Relaxed structures from a DFT study of Ti on Zr's site next to interstitial O in ZrO2 (P21/c)

They can include metastable forms and reference structures, such as a clean host or a free molecule. Learned potentials proposed many of the starting structures, and made any amorphous part.

A periodic cell (O97TiZr47, charge +1, net moment 1 μB), relaxed in r2SCAN:
145
Lattice="-4.2817 -10.4501 -5.2588 4.2817 -10.4501 5.2588 -11.1779 5.2251 5.2588" pbc="T T T"
Zr -3.388 -10.234 -3.739
O -4.957 -9.099 -2.746
O -4.497 -11.79 -2.509
O -4.514 -6.545 -2.496
O -2.61 -9.548 -1.854
O -2.617 -14.773 -1.829
O -7.785 -9.561 -1.83
O -2.632 -4.326 -1.825
Zr -6.066 -10.67 -1.526
Zr -6.08 -5.427 -1.509
Zr -3.815 -13.278 -1.104
Zr -8.976 -8.061 -1.107
Zr -3.817 -8.059 -1.124
O -2.096 -17.368 -0.767
O -7.245 -12.176 -0.794
O -2.109 -12.151 -0.792
O -12.409 -6.982 -0.807
O -7.277 -6.912 -0.79
O -2.107 -6.935 -0.805
O -10.531 -3.952 -0.186
O -0.259 -19.628 -0.109
O -5.398 -14.393 -0.109
O -0.239 -14.397 -0.113
O -10.533 -9.183 -0.114
O -5.396 -9.168 -0.127
O -0.22 -9.173 -0.146
O -0.249 -3.954 -0.126
O -5.429 -3.941 -0.113
O -4.92 -11.713 0.133
O -10.084 -6.491 0.116
O -4.927 -6.486 0.115
O -3.033 -8.763 0.743
O -8.241 -3.489 0.694
O -3.056 -13.953 0.798
O -8.204 -8.722 0.805
O -13.364 -3.527 0.786
O -3.084 -3.494 0.805
Zr -1.347 -18.049 1.128
Zr -6.484 -12.848 1.121
Zr -1.339 -12.836 1.098
Zr -11.646 -7.626 1.108
Zr -6.49 -7.625 1.107
Zr -1.332 -7.611 1.076
Zr -11.664 -2.391 1.107
Zr -1.342 -2.392 1.102
Zr -6.484 -2.476 1.171
Zr -4.273 -15.431 1.523
Zr 0.892 -15.446 1.53
Zr -9.386 -10.232 1.54
Zr -4.244 -10.219 1.498
Zr 0.946 -10.239 1.494
Zr -9.388 -5.001 1.498
Zr -4.236 -5.022 1.526
Zr 0.903 -5.006 1.528
Zr -4.262 0.218 1.516
O -7.649 -11.328 1.826
O -12.848 -6.133 1.823
O -7.677 -6.106 1.822
O -2.537 -6.129 1.824
O -2.552 -0.891 1.822
O -2.565 -16.527 1.871
O -2.539 -11.351 1.865
O -7.737 -1.04 1.934
O -5.861 -14.36 2.536
O -0.696 -14.318 2.523
O -10.972 -9.114 2.514
O -5.799 -9.148 2.512
O -0.642 -9.109 2.483
O -10.964 -3.896 2.473
O -5.828 -3.894 2.515
O -0.678 -3.884 2.51
O -5.837 1.321 2.494
O -5.354 -17.027 2.745
O -0.172 -11.783 2.737
O -10.498 -6.571 2.743
O -0.204 -6.572 2.745
O -10.52 -1.348 2.75
O -5.336 -11.916 2.822
O -10.505 -11.793 2.754
O -5.36 -6.578 2.75
O -5.345 -1.358 2.754
O -3.376 -9.384 3.283
O -8.667 -14.811 3.438
O -8.633 -9.574 3.442
O 1.667 -9.556 3.429
O -8.615 -4.302 3.391
O -3.497 -4.345 3.434
O -8.632 0.87 3.405
O -3.567 -14.636 3.466
Zr -1.669 -10.55 3.649
Zr -6.96 -15.933 3.723
Zr -12.07 -10.66 3.737
Zr -6.934 -5.457 3.743
Zr -12.073 -5.444 3.716
Zr -1.768 -5.445 3.737
Zr -12.08 -0.216 3.725
Zr -6.911 -10.719 3.752
Zr -6.916 -0.23 3.757
Ti -4.861 -13.44 4.115
Zr -9.83 -2.826 4.139
Zr -9.837 2.361 4.139
Zr -9.857 -13.294 4.159
Zr 0.456 -13.279 4.153
Zr -9.833 -8.066 4.151
Zr -4.689 -8.044 4.159
Zr 0.508 -8.028 4.156
Zr -4.671 -2.836 4.176
O -3.179 -12.194 4.376
O -8.151 -12.183 4.452
O 2.158 -12.161 4.464
O -8.119 -6.952 4.454
O -2.974 -6.924 4.472
O -8.128 -1.704 4.499
O -3.406 -10.952 4.913
O -6.238 -9.215 5.129
O -1.06 -9.138 5.119
O -6.256 -3.964 5.142
O -5.827 -11.799 5.381
O -10.945 -11.717 5.392
O -0.764 -11.726 5.351
O -10.938 -6.493 5.367
O -5.786 -6.511 5.378
O -0.628 -6.467 5.377
O -10.944 -1.268 5.374
O -5.776 -1.274 5.391
O -10.95 3.947 5.374
O -9.062 -3.515 6.042
O -9.075 1.696 6.049
O -9.08 -8.728 6.065
O -3.915 -8.731 6.055
O 1.226 -8.711 6.083
O -3.927 -3.501 6.08
Zr -7.35 -7.642 6.366
Zr -2.203 -7.613 6.356
Zr -7.357 -2.388 6.375
Zr -5.097 -10.283 6.752
Zr -5.133 -5.011 6.787
O -8.578 -11.346 7.088
O -8.539 -6.124 7.081
O -3.41 -6.123 7.082
O -8.572 -0.91 7.115
O -6.682 -9.139 7.748
O -6.706 -3.891 7.774
O -6.224 -6.589 8.008
Zr -7.794 -5.452 8.998

A periodic cell (O97TiZr47), relaxed in r2SCAN:
145
Lattice="-4.2817 -10.4501 -5.2588 4.2817 -10.4501 5.2588 -11.1779 5.2251 5.2588" pbc="T T T"
Zr -3.4 -10.223 -3.749
O -4.977 -9.135 -2.74
O -4.482 -11.806 -2.517
O -4.449 -6.691 -2.432
O -2.628 -14.787 -1.826
O -7.782 -9.577 -1.831
O -2.713 -9.49 -1.796
Zr -6.076 -10.7 -1.537
Zr -6.025 -5.49 -1.502
Ti -3.931 -8.215 -1.17
Zr -3.824 -13.291 -1.108
Zr -8.977 -8.072 -1.098
O -2.104 -7.165 -1.049
O -2.099 -17.403 -0.805
O -7.255 -12.187 -0.794
O -2.116 -12.154 -0.802
O -7.275 -6.953 -0.808
O -12.407 -6.933 -0.77
O -5.369 -9.161 -0.204
O -2.304 -6.003 -0.176
O -0.246 -19.629 -0.118
O -5.376 -14.397 -0.095
O -0.244 -14.396 -0.129
O -10.56 -9.18 -0.111
O -0.26 -9.185 -0.114
O -5.367 -3.975 -0.135
O -10.542 -3.945 -0.109
O -0.202 -3.936 -0.135
O -4.924 -11.706 0.112
O -10.076 -6.493 0.132
O -4.953 -6.54 0.132
O -3.115 -8.684 0.67
O -3.051 -13.944 0.81
O -8.206 -8.749 0.786
O -3.02 -3.563 0.779
O -13.375 -3.488 0.814
O -8.202 -3.5 0.799
Zr -1.334 -18.076 1.113
Zr -6.485 -12.847 1.109
Zr -1.337 -12.845 1.105
Zr -11.656 -7.606 1.121
Zr -6.5 -7.609 1.102
Zr -1.395 -7.59 1.077
Zr -11.644 -2.382 1.092
Zr -6.468 -2.415 1.099
Zr -1.334 -2.405 1.099
Zr -4.231 -15.454 1.546
Zr 0.914 -15.433 1.497
Zr -9.41 -10.234 1.52
Zr -4.235 -10.208 1.486
Zr 0.885 -10.218 1.521
Zr -4.201 -5.077 1.522
Zr -9.411 -4.992 1.53
Zr 0.891 -5.015 1.515
Zr -4.255 0.215 1.519
O -2.493 -16.559 1.828
O -7.689 -11.348 1.82
O -2.521 -11.309 1.803
O -7.708 -6.12 1.822
O -7.671 -0.903 1.821
O -2.543 -0.913 1.827
O -12.861 -6.079 1.853
O -2.683 -6.348 2.133
O -0.668 -14.368 2.503
O -5.819 -14.34 2.523
O -10.979 -9.101 2.511
O -5.813 -9.122 2.465
O -0.69 -9.08 2.497
O -11.007 -3.872 2.52
O -5.799 -3.918 2.486
O -0.686 -3.902 2.504
O -5.826 1.324 2.52
O -5.338 -11.795 2.735
O -0.21 -11.801 2.744
O -0.204 -6.547 2.737
O -5.35 -1.365 2.746
O -10.492 -1.34 2.724
O -5.35 -17.021 2.76
O -10.513 -11.791 2.751
O -5.392 -6.58 2.769
O -10.533 -6.548 2.757
O 1.732 -14.648 3.291
O -8.651 -14.784 3.45
O -3.478 -14.801 3.443
O -8.635 -9.554 3.41
O 1.644 -9.563 3.428
O -3.462 -9.509 3.385
O -8.655 -4.326 3.424
O -3.463 -4.313 3.418
O -8.641 0.885 3.435
Zr -12.09 -10.673 3.733
Zr -6.915 -10.669 3.713
Zr -1.771 -10.662 3.727
Zr -12.092 -5.435 3.75
Zr -6.933 -5.438 3.728
Zr -6.924 -0.233 3.734
Zr -12.045 -0.141 3.659
Zr -6.922 -15.89 3.751
Zr -1.778 -5.472 3.781
Zr -4.673 -13.286 4.149
Zr 0.47 -13.296 4.146
Zr -9.84 -8.057 4.134
Zr 0.46 -8.053 4.148
Zr -4.682 -2.856 4.143
Zr -9.842 -13.278 4.154
Zr -4.671 -8.045 4.155
Zr -9.861 -2.823 4.154
Zr -9.819 2.403 4.155
O -8.117 -12.176 4.439
O -2.96 -12.167 4.441
O -8.131 -6.934 4.449
O 2.173 -12.156 4.476
O -8.129 -1.728 4.452
O -3.02 -6.887 4.605
O -6.244 -9.17 5.112
O -1.11 -9.179 5.138
O -6.263 -3.952 5.132
O -10.956 -1.295 5.347
O -10.951 -11.718 5.389
O -5.78 -11.716 5.358
O -0.628 -11.727 5.376
O -10.952 -6.49 5.37
O -5.801 -6.489 5.391
O -0.623 -6.502 5.395
O -5.791 -1.274 5.376
O -10.942 3.965 5.377
O -9.072 -8.737 5.997
O -3.911 -8.755 6.058
O 1.226 -8.732 6.062
O -9.088 -3.506 6.057
O -3.918 -3.525 6.064
O -9.085 1.738 6.082
Zr -7.369 -7.606 6.347
Zr -2.211 -7.613 6.398
Zr -7.366 -2.395 6.356
Zr -5.099 -10.243 6.765
Zr -5.122 -5.008 6.795
O -8.533 -11.295 7.034
O -8.575 -6.123 7.085
O -8.562 -0.887 7.078
O -3.428 -6.14 7.151
O -6.677 -9.103 7.749
O -6.7 -3.883 7.767
O -6.237 -6.569 8.013
Zr -7.81 -5.45 8.99

A periodic cell (O97TiZr47, charge -2), relaxed in r2SCAN:
145
Lattice="-4.2817 -10.4501 -5.2588 4.2817 -10.4501 5.2588 -11.1779 5.2251 5.2588" pbc="T T T"
Zr -3.392 -10.213 -3.716
O -4.982 -9.108 -2.729
O -4.493 -11.796 -2.5
O -4.493 -6.554 -2.49
O -2.613 -14.802 -1.827
O -7.884 -9.739 -1.801
O -2.622 -9.543 -1.837
O -2.588 -4.333 -1.832
Zr -6.084 -10.684 -1.51
Zr -6.194 -5.464 -1.41
Zr -8.957 -8.092 -1.178
Zr -3.81 -13.277 -1.109
Zr -3.869 -8.046 -1.09
O -7.076 -7.318 -1.145
O -2.094 -17.391 -0.789
O -7.252 -12.237 -0.836
O -2.093 -12.173 -0.823
O -12.389 -6.95 -0.808
O -2.095 -6.962 -0.807
O -0.201 -14.379 -0.155
O -10.547 -3.962 -0.169
O -0.238 -19.612 -0.086
O -5.395 -14.407 -0.134
O -10.565 -9.208 -0.137
O -5.394 -9.217 -0.097
O -0.213 -9.181 -0.14
O -0.227 -3.977 -0.106
O -5.351 -3.918 -0.138
O -4.932 -11.732 0.123
O -10.025 -6.538 0.1
O -4.857 -6.538 0.154
O -7.274 -5.579 0.506
O -8.236 -8.733 0.732
O -3.067 -13.923 0.795
O -3.044 -8.741 0.801
O -13.342 -3.503 0.807
O -3.052 -3.521 0.814
O -8.347 -3.287 0.891
Zr -6.522 -12.842 1.082
Zr -1.335 -12.834 1.101
Zr -11.621 -7.593 1.105
Zr -1.34 -7.619 1.083
Zr -6.607 -7.508 1.061
Zr -11.584 -2.448 1.113
Zr -6.506 -2.396 1.102
Zr -1.35 -2.409 1.116
Zr -1.367 -18.024 1.161
Zr 0.903 -15.459 1.541
Zr -4.269 -15.431 1.503
Zr -9.417 -10.224 1.494
Zr -4.282 -10.203 1.526
Zr 0.904 -10.245 1.541
Zr -9.049 -5.16 1.48
Zr -4.317 -5.002 1.536
Zr 0.913 -5.023 1.519
Zr -4.264 0.195 1.51
O -2.531 -16.475 1.797
O -7.689 -11.311 1.801
O -2.538 -11.323 1.811
O -12.858 -6.108 1.805
O -2.547 -6.129 1.826
O -2.517 -0.871 1.796
O -7.65 -0.803 1.782
O -5.861 -14.316 2.478
O -0.663 -14.322 2.5
O -10.969 -9.11 2.487
O -0.661 -9.109 2.496
O -5.826 -9.047 2.518
O -7.969 -6.73 2.467
O -10.88 -3.916 2.51
O -0.661 -3.897 2.51
O -5.798 -3.82 2.472
O -5.841 1.361 2.485
O -5.356 -17.003 2.721
O -5.375 -11.769 2.746
O -0.191 -6.573 2.733
O -10.473 -1.369 2.741
O -5.372 -1.338 2.736
O -10.494 -11.797 2.751
O -0.207 -11.787 2.752
O -10.559 -6.576 2.751
O -5.484 -6.454 2.822
O -8.664 -14.798 3.434
O -3.556 -14.759 3.421
O -3.515 -9.555 3.446
O -8.639 -9.527 3.418
O -8.455 -4.418 3.401
O -3.496 -4.352 3.435
O -8.651 0.876 3.448
O 1.659 -9.542 3.466
Zr -6.919 -15.882 3.731
Zr -12.061 -10.667 3.734
Zr -1.792 -10.668 3.722
Zr -6.938 -10.646 3.731
Zr -12.07 -5.428 3.705
Zr -1.784 -5.448 3.709
Zr -12.065 -0.261 3.727
Zr -6.924 -0.224 3.724
Ti -7.061 -5.661 3.85
Zr 0.465 -13.301 4.145
Zr -9.794 -8.011 4.132
Zr -4.736 -8.028 4.139
Zr -9.791 -2.906 4.1
Zr -4.744 -2.885 4.126
Zr -9.83 -13.28 4.17
Zr -4.724 -13.246 4.157
Zr 0.465 -8.044 4.164
Zr -9.829 2.382 4.185
O -8.112 -12.177 4.441
O -2.963 -12.191 4.418
O -2.991 -6.948 4.436
O -8.099 -1.765 4.412
O 2.184 -12.179 4.494
O -8.242 -6.718 4.794
O -6.299 -9.159 5.146
O -1.121 -9.171 5.122
O -6.285 -4.044 5.117
O -10.946 -11.709 5.392
O -5.806 -11.682 5.365
O -0.64 -11.712 5.364
O -10.952 -6.483 5.389
O -5.841 -6.535 5.396
O -0.652 -6.486 5.356
O -10.909 -1.297 5.357
O -5.793 -1.301 5.373
O -10.94 3.952 5.398
O -9.053 -3.558 6.025
O -9.062 -8.745 6.055
O -3.969 -8.687 6.063
O 1.187 -8.683 6.115
O -3.971 -3.497 6.065
O -9.071 1.725 6.077
Zr -2.228 -7.606 6.341
Zr -7.352 -2.428 6.345
Zr -7.37 -7.619 6.467
Zr -5.12 -10.223 6.778
Zr -5.148 -5.01 6.77
O -8.534 -11.368 7.086
O -3.414 -6.1 7.064
O -8.544 -0.915 7.07
O -8.605 -6.16 7.235
O -6.686 -9.129 7.805
O -6.713 -3.889 7.776
O -6.223 -6.571 8.043
Zr -7.804 -5.446 9.048
